Relaxed structures from a DFT study of Al on Ga's site near the interface of pseudomorphic Al0.25Ga0.75N on GaN(0001)

They can include metastable forms and reference structures, such as a clean host or a free molecule. Learned potentials proposed many of the starting structures, and made any amorphous part.

A periodic cell (Al41Ga279N320), relaxed in HSE06:
640
Lattice="12.7344 11.0283 0 -12.7344 11.0283 0 0 0 25.7721" pbc="T T T"
N -0.001 1.84 0.712
N -4.778 4.594 0.712
N -1.59 4.594 0.713
N 1.589 4.593 0.714
N 4.775 4.593 0.713
N -6.368 7.352 0.668
N -3.185 7.354 0.712
N -0.001 7.352 0.668
N 3.182 7.354 0.712
N 6.366 7.352 0.668
N -11.142 10.108 0.712
N -7.963 10.109 0.714
N -4.775 10.108 0.713
N -1.595 10.108 0.712
N 1.593 10.108 0.712
N 4.772 10.108 0.712
N 7.96 10.108 0.713
N 11.14 10.109 0.714
N -9.552 12.866 0.668
N -6.369 12.868 0.714
N -3.185 12.866 0.668
N -0.001 12.869 0.712
N 3.182 12.867 0.668
N 6.366 12.869 0.713
N 9.55 12.866 0.669
N -4.779 15.622 0.712
N -1.591 15.623 0.713
N 1.589 15.623 0.712
N 4.776 15.623 0.713
N -3.185 18.383 0.713
N -0.001 18.382 0.669
N 3.182 18.384 0.714
Ga -3.185 3.671 1.336
Ga 3.182 3.669 1.338
Ga -4.781 6.436 1.336
Ga -1.588 6.436 1.336
Ga 1.586 6.436 1.336
Ga 4.779 6.436 1.336
Ga -6.369 9.185 1.336
Ga -3.185 9.19 1.349
Ga -0.001 9.185 1.336
Ga 3.182 9.19 1.349
Ga 6.366 9.185 1.336
Ga 9.55 9.191 1.349
Ga -11.139 11.95 1.335
Ga -7.967 11.951 1.339
Ga -4.772 11.95 1.336
Ga -1.598 11.95 1.336
Ga 1.595 11.95 1.336
Ga 4.77 11.95 1.336
Ga 7.963 11.95 1.336
Ga 11.138 11.951 1.338
Ga -6.369 14.704 1.349
Ga -3.185 14.699 1.336
Ga -0.001 14.705 1.349
Ga 3.182 14.699 1.336
Ga 6.366 14.705 1.349
Ga -4.781 17.464 1.336
Ga -1.588 17.465 1.336
Ga 1.586 17.465 1.336
Ga 4.779 17.465 1.336
Ga 0 20.214 1.338
Ga -0.001 3.675 1.351
Ga -9.553 9.191 1.351
N -3.185 3.674 3.294
N 0 3.672 3.306
N 3.182 3.67 3.298
N -4.778 6.434 3.293
N -1.591 6.433 3.294
N 1.589 6.434 3.293
N 4.776 6.433 3.294
N -9.555 9.193 3.306
N -6.369 9.188 3.293
N -3.185 9.19 3.302
N -0.001 9.188 3.293
N 3.182 9.19 3.301
N 6.366 9.188 3.293
N 9.55 9.191 3.301
N -11.142 11.948 3.29
N -7.965 11.95 3.298
N -4.776 11.949 3.294
N -1.595 11.949 3.294
N 1.592 11.949 3.293
N 4.773 11.949 3.294
N 7.961 11.949 3.294
N 11.143 11.95 3.298
N -6.369 14.704 3.302
N -3.185 14.703 3.294
N -0.001 14.705 3.302
N 3.182 14.703 3.293
N 6.366 14.705 3.302
N -4.779 17.463 3.293
N -1.591 17.464 3.294
N 1.589 17.463 3.294
N 4.775 17.464 3.294
N 0.002 20.219 3.298
Ga 0.004 1.834 3.94
Ga -4.775 4.596 3.93
Ga -1.593 4.594 3.931
Ga 1.591 4.596 3.931
Ga 4.772 4.594 3.931
Ga -6.368 7.352 3.934
Ga -3.184 7.351 3.93
Ga -0.001 7.352 3.933
Ga 3.182 7.351 3.93
Ga 6.365 7.352 3.934
Ga -11.145 10.116 3.94
Ga -7.959 10.11 3.931
Ga -4.777 10.11 3.93
Ga -1.592 10.11 3.93
Ga 1.59 10.11 3.93
Ga 4.775 10.11 3.93
Ga 7.957 10.11 3.93
Ga 11.142 10.11 3.931
Ga -9.557 12.863 3.943
Ga -6.37 12.865 3.931
Ga -3.185 12.867 3.934
Ga -0.001 12.866 3.93
Ga 3.183 12.867 3.933
Ga 6.367 12.866 3.93
Ga 9.551 12.866 3.934
Ga -4.776 15.624 3.93
Ga -1.594 15.625 3.93
Ga 1.592 15.625 3.93
Ga 4.773 15.625 3.93
Ga -3.185 18.38 3.93
Ga 0 18.382 3.935
Ga 3.181 18.381 3.931
N 0.039 1.815 5.903
N -4.775 4.595 5.887
N -1.588 4.589 5.888
N 1.591 4.595 5.887
N 4.769 4.589 5.888
N -3.183 7.35 5.887
N -6.368 7.353 5.889
N -0.001 7.352 5.889
N 3.182 7.351 5.887
N 6.364 7.35 5.889
N -7.96 10.11 5.887
N -4.777 10.109 5.887
N -1.593 10.11 5.887
N 1.59 10.11 5.887
N 4.775 10.11 5.887
N 7.957 10.109 5.887
N 11.142 10.11 5.887
N -11.144 10.155 5.903
N -9.592 12.843 5.905
N -6.376 12.865 5.888
N -3.187 12.867 5.889
N -0.002 12.867 5.887
N 3.183 12.867 5.889
N 6.368 12.866 5.887
N 9.557 12.865 5.889
N -4.777 15.623 5.887
N -1.593 15.626 5.887
N 1.591 15.625 5.887
N 4.773 15.626 5.887
N -3.185 18.38 5.887
N 0.002 18.388 5.889
N 3.18 18.388 5.888
Ga -3.183 3.675 6.524
Ga 0.005 3.667 6.522
Ga 3.177 3.667 6.523
Ga -4.776 6.433 6.523
Ga -1.591 6.43 6.523
Ga 1.591 6.432 6.523
Ga 4.772 6.43 6.523
Ga -9.558 9.2 6.522
Ga -6.369 9.191 6.523
Ga -3.185 9.189 6.523
Ga -0.001 9.191 6.523
Ga 3.182 9.19 6.523
Ga 6.366 9.19 6.523
Ga 9.55 9.191 6.523
Al -11.144 11.947 6.519
Ga -7.971 11.947 6.523
Ga -4.78 11.947 6.523
Ga -1.594 11.948 6.523
Ga 1.59 11.948 6.523
Ga 4.776 11.948 6.523
Ga 7.961 11.947 6.523
Ga 11.153 11.947 6.523
Ga -6.37 14.703 6.524
Ga -3.185 14.706 6.523
Ga -0.001 14.705 6.523
Ga 3.182 14.706 6.523
Ga 6.366 14.705 6.523
Ga -4.777 17.461 6.523
Ga -1.592 17.465 6.523
Ga 1.591 17.464 6.524
Ga 4.772 17.465 6.523
Ga 0.004 20.229 6.523
N -11.144 11.947 8.425
N -3.185 3.676 8.479
N 0 3.676 8.48
N 3.182 3.676 8.478
N -4.776 6.433 8.479
N -1.593 6.432 8.479
N 1.591 6.434 8.479
N 4.774 6.432 8.479
N -9.552 9.191 8.48
N -6.368 9.19 8.479
N -3.185 9.19 8.481
N -0.001 9.191 8.479
N 3.182 9.191 8.481
N 6.366 9.19 8.479
N 9.549 9.19 8.481
N -7.961 11.947 8.478
N -4.777 11.947 8.479
N -1.593 11.948 8.479
N 1.59 11.948 8.479
N 4.775 11.948 8.479
N 7.958 11.947 8.479
N 11.142 11.947 8.478
N -6.369 14.704 8.481
N -3.185 14.705 8.479
N -0.001 14.705 8.481
N 3.182 14.705 8.479
N 6.366 14.705 8.481
N -4.777 17.461 8.479
N -1.593 17.462 8.479
N 1.591 17.462 8.479
N 4.774 17.462 8.479
N -0.001 20.22 8.478
Ga 0.006 1.833 9.105
Ga -4.775 4.596 9.116
Ga -1.593 4.595 9.115
Ga 1.592 4.596 9.115
Ga 4.772 4.595 9.115
Ga -6.368 7.352 9.113
Ga -3.184 7.351 9.116
Ga -0.001 7.352 9.113
Ga 3.183 7.351 9.116
Ga 6.365 7.352 9.113
Ga -11.145 10.118 9.105
Ga -7.959 10.11 9.115
Ga -4.777 10.11 9.116
Ga -1.592 10.11 9.116
Ga 1.59 10.11 9.116
Ga 4.775 10.11 9.116
Ga 7.956 10.11 9.116
Ga 11.142 10.11 9.115
Ga -9.559 12.862 9.102
Ga -6.37 12.865 9.115
Ga -3.185 12.867 9.113
Ga -0.001 12.865 9.116
Ga 3.183 12.867 9.113
Ga 6.367 12.865 9.116
Ga 9.551 12.866 9.113
Ga -4.776 15.624 9.116
Ga -1.594 15.625 9.116
Ga 1.592 15.625 9.116
Ga 4.773 15.625 9.116
Ga -3.185 18.379 9.116
Ga -0.001 18.382 9.113
Ga 3.182 18.381 9.115
N 0.002 1.834 11.064
N -4.774 4.597 11.073
N -1.595 4.596 11.072
N 1.593 4.597 11.072
N 4.772 4.596 11.072
N -3.185 7.349 11.073
N 3.182 7.35 11.073
N -6.368 7.352 11.068
N -0.001 7.352 11.068
N 6.366 7.352 11.068
N -11.146 10.114 11.064
N -7.958 10.111 11.072
N -4.779 10.111 11.073
N -1.591 10.111 11.073
N 1.588 10.111 11.073
N 4.776 10.111 11.073
N 7.955 10.111 11.073
N 11.143 10.111 11.072
N -9.555 12.865 11.059
N -6.369 12.864 11.072
N -3.185 12.866 11.068
N -0.001 12.864 11.073
N 3.182 12.866 11.068
N 6.366 12.864 11.073
N 9.55 12.866 11.067
N -4.774 15.625 11.073
N -1.595 15.625 11.073
N 1.593 15.625 11.073
N 4.772 15.625 11.073
N -3.185 18.378 11.073
N -0.001 18.381 11.067
N 3.182 18.378 11.072
Ga -3.185 3.674 11.71
Ga -0.001 3.675 11.695
Ga 3.182 3.672 11.707
Ga -4.779 6.434 11.711
Ga -1.591 6.434 11.711
Ga 1.589 6.434 11.711
Ga 4.776 6.434 11.711
Ga -9.553 9.192 11.696
Ga -6.368 9.188 11.71
Ga -3.185 9.19 11.699
Ga -0.001 9.188 11.711
Ga 3.182 9.19 11.7
Ga 6.366 9.188 11.711
Ga 9.55 9.19 11.699
Ga -11.142 11.949 11.709
Ga -7.964 11.949 11.707
Ga -4.775 11.949 11.711
Ga -1.595 11.949 11.711
Ga 1.593 11.949 11.711
Ga 4.772 11.949 11.711
Ga 7.96 11.949 11.71
Ga 11.141 11.949 11.707
Ga -6.369 14.704 11.699
Ga -3.185 14.702 11.711
Ga -0.001 14.705 11.7
Ga 3.182 14.702 11.711
Ga 6.366 14.705 11.7
Ga -4.779 17.463 11.711
Ga -1.591 17.463 11.711
Ga 1.589 17.463 11.71
Ga 4.776 17.463 11.711
Ga 0 20.218 11.707
N -0.001 3.675 13.645
N -9.553 9.191 13.645
N -3.185 9.19 13.648
N 3.182 9.19 13.648
N 9.55 9.191 13.648
N -6.368 14.705 13.647
N -0.001 14.705 13.648
N 6.366 14.705 13.648
N -3.185 3.641 13.671
N 3.182 3.641 13.669
N -4.807 6.451 13.672
N -1.563 6.45 13.671
N 1.56 6.451 13.671
N 4.804 6.451 13.671
N -6.369 9.156 13.671
N -0.001 9.156 13.672
N 6.366 9.156 13.672
N -11.114 11.965 13.67
N -7.991 11.965 13.669
N -4.747 11.965 13.671
N -1.623 11.965 13.672
N 1.621 11.965 13.672
N 4.744 11.965 13.672
N 7.988 11.965 13.671
N 11.112 11.965 13.669
N -3.185 14.67 13.672
N 3.182 14.67 13.672
N -4.807 17.479 13.672
N -1.563 17.479 13.671
N 1.561 17.479 13.671
N 4.804 17.479 13.671
N 0 20.184 13.669
Ga -0.001 1.84 14.287
Ga -4.778 4.594 14.288
Ga -1.591 4.594 14.287
Ga 1.589 4.594 14.286
Ga 4.775 4.594 14.287
Al -6.368 7.352 14.274
Ga -3.185 7.354 14.288
Al -0.001 7.352 14.274
Ga 3.182 7.354 14.288
Al 6.366 7.352 14.274
Ga -11.142 10.109 14.287
Ga -7.962 10.109 14.286
Ga -4.775 10.109 14.288
Ga -1.595 10.109 14.288
Ga 1.592 10.108 14.288
Ga 4.773 10.108 14.288
Ga 7.959 10.108 14.288
Ga 11.14 10.109 14.286
Al -9.552 12.866 14.273
Ga -6.369 12.868 14.287
Al -3.185 12.866 14.274
Ga -0.001 12.868 14.288
Al 3.182 12.866 14.274
Ga 6.366 12.868 14.288
Al 9.55 12.866 14.273
Ga -4.778 15.623 14.288
Ga -1.591 15.623 14.288
Ga 1.589 15.623 14.288
Ga 4.776 15.623 14.288
Ga -3.185 18.383 14.288
Al -0.001 18.381 14.273
Ga 3.182 18.383 14.287
N -0.001 1.873 16.244
N -4.807 4.578 16.245
N -1.563 4.578 16.244
N 1.56 4.577 16.244
N 4.804 4.578 16.244
N -6.368 7.352 16.17
N -3.185 7.387 16.245
N -0.001 7.352 16.17
N 3.182 7.387 16.245
N 6.366 7.352 16.17
N -11.114 10.092 16.244
N -7.991 10.092 16.244
N -4.746 10.092 16.245
N -1.623 10.092 16.245
N 1.621 10.092 16.245
N 4.744 10.092 16.245
N 7.988 10.092 16.245
N 11.111 10.092 16.244
N -9.552 12.866 16.169
N -6.369 12.901 16.244
N -3.185 12.866 16.17
N -0.001 12.901 16.245
N 3.182 12.866 16.17
N 6.366 12.901 16.245
N 9.55 12.866 16.169
N -4.807 15.606 16.245
N -1.563 15.606 16.245
N 1.56 15.606 16.245
N 4.804 15.606 16.245
N -3.185 18.416 16.245
N -0.001 18.381 16.169
N 3.182 18.416 16.244
Ga -3.185 3.668 16.848
Al -0.001 3.676 16.844
Ga 3.182 3.668 16.848
Ga -4.784 6.437 16.848
Ga -1.586 6.437 16.848
Ga 1.583 6.437 16.848
Ga 4.781 6.437 16.848
Al -9.552 9.191 16.844
Ga -6.369 9.182 16.848
Al -3.185 9.19 16.844
Ga -0.001 9.182 16.848
Al 3.182 9.19 16.844
Ga 6.366 9.182 16.848
Al 9.55 9.191 16.844
Ga -11.137 11.952 16.848
Ga -7.968 11.952 16.848
Ga -4.77 11.952 16.848
Ga -1.6 11.952 16.848
Ga 1.598 11.952 16.849
Ga 4.767 11.952 16.848
Ga 7.965 11.952 16.848
Ga 11.134 11.952 16.848
Al -6.369 14.704 16.844
Ga -3.185 14.696 16.848
Al -0.001 14.705 16.844
Ga 3.182 14.696 16.848
Al 6.366 14.705 16.844
Ga -4.784 17.466 16.848
Ga -1.586 17.466 16.848
Ga 1.583 17.466 16.848
Ga 4.781 17.466 16.848
Ga -0.001 20.21 16.848
N -0.001 3.676 18.736
N -9.552 9.191 18.736
N -3.185 9.19 18.737
N 3.182 9.19 18.737
N 9.55 9.191 18.737
N -6.368 14.704 18.737
N -0.001 14.705 18.737
N 6.366 14.705 18.737
N -3.185 3.639 18.805
N 3.182 3.639 18.805
N -4.809 6.452 18.806
N -1.561 6.452 18.806
N 1.558 6.452 18.805
N 4.807 6.452 18.806
N -6.369 9.153 18.805
N -0.001 9.153 18.806
N 6.366 9.153 18.806
N -11.111 11.966 18.805
N -7.993 11.966 18.805
N -4.744 11.966 18.806
N -1.625 11.966 18.806
N 1.623 11.966 18.806
N 4.742 11.966 18.806
N 7.99 11.966 18.806
N 11.109 11.966 18.805
N -3.185 14.667 18.806
N 3.182 14.667 18.806
N -4.809 17.48 18.806
N -1.561 17.48 18.806
N 1.558 17.48 18.805
N 4.807 17.48 18.806
N -0.001 20.181 18.805
Ga -0.001 1.846 19.41
Ga -4.783 4.591 19.41
Ga -1.586 4.591 19.41
Ga 1.584 4.591 19.41
Ga 4.781 4.591 19.41
Al -6.368 7.352 19.409
Ga -3.185 7.36 19.41
Al -0.001 7.352 19.409
Ga 3.182 7.36 19.41
Al 6.366 7.352 19.409
Ga -11.137 10.106 19.41
Ga -7.967 10.106 19.41
Ga -4.77 10.105 19.41
Ga -1.6 10.106 19.41
Ga 1.597 10.106 19.41
Ga 4.768 10.105 19.41
Ga 7.965 10.106 19.41
Ga 11.135 10.106 19.41
Al -9.552 12.866 19.408
Ga -6.368 12.874 19.41
Al -3.185 12.866 19.409
Ga -0.001 12.874 19.41
Al 3.182 12.866 19.409
Ga 6.366 12.874 19.41
Al 9.55 12.866 19.409
Ga -4.783 15.62 19.41
Ga -1.586 15.62 19.41
Ga 1.584 15.62 19.41
Ga 4.781 15.62 19.41
Ga -3.185 18.388 19.41
Al -0.001 18.381 19.409
Ga 3.182 18.388 19.41
N -6.368 7.352 21.299
N -0.001 7.352 21.299
N 6.366 7.352 21.299
N -9.552 12.866 21.299
N -3.185 12.866 21.299
N 3.182 12.866 21.299
N 9.55 12.866 21.299
N -0.001 18.381 21.299
N -0.001 1.875 21.368
N -4.809 4.577 21.368
N -1.561 4.577 21.368
N 1.558 4.577 21.368
N 4.806 4.577 21.368
N -3.185 7.39 21.368
N 3.182 7.39 21.368
N -11.112 10.091 21.368
N -7.992 10.091 21.368
N -4.744 10.091 21.368
N -1.625 10.091 21.368
N 1.623 10.091 21.368
N 4.742 10.091 21.368
N 7.99 10.091 21.368
N 11.109 10.091 21.368
N -6.368 12.904 21.368
N -0.001 12.904 21.368
N 6.366 12.904 21.368
N -4.809 15.605 21.368
N -1.561 15.605 21.368
N 1.558 15.605 21.368
N 4.806 15.605 21.368
N -3.185 18.418 21.368
N 3.182 18.418 21.368
Ga -3.185 3.667 21.972
Al -0.001 3.676 21.973
Ga 3.182 3.668 21.972
Ga -4.784 6.438 21.972
Ga -1.586 6.437 21.972
Ga 1.583 6.437 21.972
Ga 4.782 6.438 21.972
Al -9.552 9.191 21.973
Ga -6.369 9.182 21.972
Al -3.185 9.19 21.973
Ga -0.001 9.182 21.972
Al 3.182 9.19 21.973
Ga 6.366 9.182 21.972
Al 9.55 9.191 21.973
Ga -11.136 11.952 21.971
Ga -7.968 11.952 21.972
Ga -4.769 11.952 21.972
Ga -1.601 11.952 21.972
Ga 1.598 11.952 21.972
Ga 4.767 11.952 21.972
Ga 7.965 11.952 21.972
Ga 11.134 11.952 21.972
Al -6.369 14.704 21.973
Ga -3.185 14.696 21.972
Al -0.001 14.705 21.973
Ga 3.182 14.696 21.972
Al 6.366 14.705 21.973
Ga -4.784 17.466 21.972
Ga -1.585 17.466 21.972
Ga 1.583 17.466 21.972
Ga 4.782 17.466 21.972
Ga -0.001 20.21 21.972
N -3.185 3.636 23.929
N 3.182 3.637 23.929
N -0.001 3.676 23.866
N -4.811 6.453 23.929
N -1.559 6.453 23.929
N 1.556 6.453 23.929
N 4.808 6.453 23.929
N -9.552 9.191 23.867
N -6.369 9.151 23.929
N -3.185 9.19 23.866
N -0.001 9.151 23.929
N 3.182 9.19 23.866
N 6.366 9.151 23.929
N 9.55 9.191 23.867
N -11.11 11.967 23.929
N -7.994 11.967 23.929
N -4.743 11.967 23.929
N -1.627 11.967 23.929
N 1.625 11.967 23.929
N 4.74 11.967 23.929
N 7.992 11.967 23.929
N 11.107 11.967 23.929
N -6.369 14.704 23.867
N -3.185 14.665 23.929
N -0.001 14.705 23.866
N 3.182 14.665 23.929
N 6.366 14.705 23.866
N -4.811 17.481 23.929
N -1.559 17.482 23.929
N 1.556 17.482 23.929
N 4.808 17.482 23.929
N -0.001 20.179 23.929
Ga -0.001 1.843 24.531
Ga -4.781 4.593 24.531
Ga -1.588 4.593 24.532
Ga 1.586 4.592 24.532
Ga 4.778 4.593 24.532
Al -6.368 7.352 24.54
Ga -3.185 7.357 24.531
Al -0.001 7.352 24.54
Ga 3.182 7.357 24.531
Al 6.366 7.352 24.54
Ga -11.139 10.107 24.531
Ga -7.965 10.107 24.532
Ga -4.772 10.107 24.531
Ga -1.597 10.107 24.531
Ga 1.595 10.107 24.531
Ga 4.77 10.107 24.531
Ga 7.962 10.107 24.531
Ga 11.137 10.107 24.532
Al -9.552 12.866 24.54
Ga -6.369 12.871 24.532
Al -3.185 12.866 24.54
Ga -0.001 12.872 24.531
Al 3.182 12.866 24.54
Ga 6.366 12.872 24.531
Al 9.55 12.866 24.541
Ga -4.781 15.621 24.531
Ga -1.589 15.621 24.531
Ga 1.586 15.621 24.531
Ga 4.779 15.621 24.531
Ga -3.185 18.386 24.531
Al -0.001 18.381 24.541
Ga 3.182 18.386 24.532
